DFT results

Calculations on As1 B2 Sb1 [R3m] with DFT-r2SCAN yield an a of 3.556 Å, a c-axis length of 34.84 Å, a density ρ of 5.700 g/cc and a mean nearest-neighbour (NN) spacing of 2.130 Å.
With DFT (LDA), we obtain for Li2PdBr6 [R-3] (remark: without LO-TO splitting) an ω_max(Γ) of 291 cm^-1.
Calculations on As1 O1 S2 Sc3 [C2/m] with MACE-MPA-0 (machine-learned potential) (remark: without LO-TO splitting) yield an ω_max(Γ) of 470 cm^-1.
With MACE-MPA-0 (machine-learned potential), we obtain for LaLuO3 [R-3c] a lowest zone-centre optic mode frequency (negative when imaginary) of -118.5 cm^-1.
With DFT-PBEsol, we obtain for Ag2 Nb1 O4 Tl1 [I-42m] (remark: without LO-TO splitting) an ω_max(Γ) of 765 cm^-1.
Calculations on Pd6AgAl2 [Fmmm] with DFT-PBEsol yield a lowest zone-centre optic mode frequency (negative when imaginary) of 71.25 cm^-1.
Calculations on Al1 Cu2 Nb1 [P4/mmm] with DFT-HSE06 yield an atomic volume of 13.9 Å³ per atom.
With SG4, we obtain for Ga3 Hf4 Nb1 [I4/mmm] a theoretical VBM–CBM gap of 0.00 eV.